DFT results

Calculations on MgRuNi₂C in P4/mmm, #123 with GGA-PBEsol yield a density of states within about 0.2 eV of the Fermi level of 0.289 states/eV per atom, a shear modulus (Hill average) of 107.4 GPa, a Young's modulus (Hill average) of 275.4 GPa, an elastic constant C11 of 364.3 GPa, an elastic constant C12 of 119.9 GPa and an elastic constant C13 of 108.6 GPa. With r²SCAN, we obtain for TaRh₂Ru in P4/mmm, #123 a density of states within about 0.2 eV of the Fermi level of 0.735 states/eV per atom, a mean Fermi velocity of 4.896 10⁵ m/s, a Drude plasma energy (mean over directions) of 6.234 eV, a Drude plasma energy (in the basal plane) of 5.986 eV, a Drude plasma energy (along c) of 6.702 eV and a resistivity times mean free path, ρλ (mean over directions) of 7.497 10⁻¹⁶ Ω m². Calculations on LaAu2ZnSi2 in P-3m1 with r²SCAN yield a density of states within about 0.2 eV of the Fermi level of 0.389 states/eV per atom, a Drude plasma energy (mean over directions) of 4.340 eV, a Drude plasma energy (in the basal plane) of 4.341 eV, a Drude plasma energy (along c) of 4.337 eV, a resistivity times mean free path, ρλ (mean over directions) of 16.69 10⁻¹⁶ Ω m² and a resistivity times mean free path, ρλ (in the basal plane) of 16.87 10⁻¹⁶ Ω m². Calculations on LaCoRh in Imma, #74 with HISS (remark: not the ground state) yield a density of states within about 0.2 eV of the Fermi level of 0.350 states/eV per atom, a spin polarisation near the Fermi level of -21.14 % and a largest spin moment on one atom of 2.008 μB. Calculations on Zr₃S₄Te₂ in P3̄m1, #164 (+1% biaxial strain in the (0001) plane) with LDA+SOC yield a density of states within about 0.2 eV of the Fermi level of 0.264 states/eV per atom. Calculations on LaCoGe3 in I4mm with optB88-vdW yield a density of states within about 0.2 eV of the Fermi level of 0.388 states/eV per atom. Calculations on Mn₅Ga in Cmmm, #65 with N12 yield a density of states within about 0.2 eV of the Fermi level of 1.084 states/eV per atom, a spin polarisation near the Fermi level of 48.57 % and a largest spin moment on one atom of 2.482 μB. Calculations on SrYZn in I4/mmm, #139 with r²SCAN yield a density of states within about 0.2 eV of the Fermi level of 1.376 states/eV per atom. Calculations on Sn3SiGe4 in Cm (+1.5% uniaxial strain along [001]) with r2SCAN+SOC yield a density of states within about 0.2 eV of the Fermi level of 0.070 states/eV per atom. Calculations on BaSrCuSb2 in Cmc21 with rev-vdW-DF2 yield a density of states within about 0.2 eV of the Fermi level of 0.623 states/eV per atom. Calculations on Mg₄IrCuIn₂ in P6̄m2, #187 with SG4 yield a density of states within about 0.2 eV of the Fermi level of 0.367 states/eV per atom. With HSE, we obtain for Ti₃WCN₃ in P4/mmm, #123 a density of states within about 0.2 eV of the Fermi level of 0.373 states/eV per atom. Calculations on BaMgPt₂Si in I4̄m2, #119 with LDA yield a density of states within about 0.2 eV of the Fermi level of 0.534 states/eV per atom. With r²SCAN, we obtain for CdMoN₂ in P6₃mc, #186 a density of states within about 0.2 eV of the Fermi level of 0.137 states/eV per atom, a shear modulus (Hill average) of 90.13 GPa, a Young's modulus (Hill average) of 235.7 GPa, an elastic constant C11 of 398.6 GPa, an elastic constant C12 of 142.2 GPa and an elastic constant C13 of 83.79 GPa. With GGA-PBEsol, we obtain for V6GeAs in Pm-3 a density of states within about 0.2 eV of the Fermi level of 1.147 states/eV per atom, a shear modulus (Hill average) of 97.96 GPa, a Young's modulus (Hill average) of 253.8 GPa, an elastic constant C11 of 355.2 GPa, an elastic constant C12 of 132.9 GPa and an elastic constant C44 of 90.04 GPa. With vdW-DF2, we obtain for Rb₂RuClBr₅ in I4mm, #107 a density of states within about 0.2 eV of the Fermi level of 0.667 states/eV per atom, a spin polarisation near the Fermi level of -99.87 % and a largest spin moment on one atom of 1.398 μB. With AM05, we obtain for Pt₂AgZn in P4/mmm, #123 a density of states within about 0.2 eV of the Fermi level of 0.330 states/eV per atom. With GGA-PBEsol, we obtain for Y₂ZrP₃ in I4/mmm, #139 (+0.5% biaxial strain in the (001) plane) a density of states within about 0.2 eV of the Fermi level of 0.261 states/eV per atom, an energy relative to the unstrained cell of 0.879 meV/atom and a mean in-plane stress, positive in tension of 1.403 GPa. Calculations on Mn₄BC in I422, #97 with PBEsol+SOC yield a density of states within about 0.2 eV of the Fermi level of 1.134 states/eV per atom. With HSE, we obtain for Ta₂Pb₂CGe₃ in Pmm2, #25 a density of states within about 0.2 eV of the Fermi level of 0.328 states/eV per atom. Calculations on B2 rhodium aluminide (-2% uniaxial strain along [110]) with r²SCAN yield a density of states within about 0.2 eV of the Fermi level of 0.279 states/eV per atom, a mean Fermi velocity of 5.632 10⁵ m/s, an energy relative to the unstrained cell of 4.905 meV/atom and a uniaxial stress, positive in tension of -5.862 GPa. With PBEsol+SOC, we obtain for ZrCuSiAs-type CeCuOSe in P4/nmm, #129 (on the lattice of CeCuOTe) a density of states within about 0.2 eV of the Fermi level of 1.677 states/eV per atom, a largest spin moment on one atom of 0.879 μB and a largest orbital moment on one atom, in size of 0.963 μB. With r2SCAN+SOC, we obtain for VMoSi3Ge in Cm (+4.5% biaxial strain in the (100) plane, other dimensions held) a density of states within about 0.2 eV of the Fermi level of 0.371 states/eV per atom, an energy relative to the unstrained cell of 67.85 meV/atom and a mean in-plane stress, positive in tension of 16.12 GPa. Calculations on YRuSi in P6̄m2, #187 with WC yield a density of states within about 0.2 eV of the Fermi level of 0.769 states/eV per atom and a mean Fermi velocity of 3.620 10⁵ m/s.